[RS-DDH] ordered Ga0.25Al0.75P [Amm2]: calculated smallest direct gap = 2.251 eV
[evGW@r2SCAN] BiBa2Li2Sb [Imma], +1% biaxial strain in the (001) plane: calculated smallest direct gap = 0.921 eV
[HSE06 hybrid DFT] B3 magnesium selenide, +3% biaxial strain in the (001) plane, other dimensions held: calculated smallest direct gap = 3.309 eV, median energy of the optical transitions = 7.116 eV, energy relative to the unstrained cell = 14.46 meV/atom, mean in-plane stress, positive in tension = 2.832 GPa; vs experimental value: unstrained MgSe (zinc blende, F-43m): band gap 4.05 eV (300 K)
[HSE12] MgAgP [P4/nmm]: calculated smallest direct gap = 0.377 eV, hole mass (harmonic mean over directions) = 0.090 m_e, shear modulus (Hill average) = 39.11 GPa, Young's modulus (Hill average) = 101.7 GPa, elastic constant C11 = 145.0 GPa, elastic constant C12 = 37.71 GPa
[HSE06 hybrid DFT] ScB3N4 [Cm]: calculated smallest direct gap = 2.436 eV
[rVV10] C4H9N5 [C2/c], -1% biaxial strain in the (001) plane: calculated smallest direct gap = 5.019 eV
[evGW@r2SCAN] K2CsI3 [P-3m1]: calculated smallest direct gap = 7.085 eV
[DFT (PBEsol)] KRbC2O2 [Cmcm]: calculated smallest direct gap = 2.282 eV
[GW (G0W0 from r2SCAN)] lithium hydrogen sulfide [Pmc21]: calculated smallest direct gap = 6.129 eV
[DD-PBE0] B2PAs [R3m], +2.4% biaxial strain in the (10-10) plane, other dimensions held: calculated smallest direct gap = 3.187 eV
[r2SCAN+rVV10] CS14 [R-3m], at 8 GPa: calculated smallest direct gap = 2.328 eV
[DD-RSH-CAM] ZrMgN2 [P3m1]: calculated smallest direct gap = 4.527 eV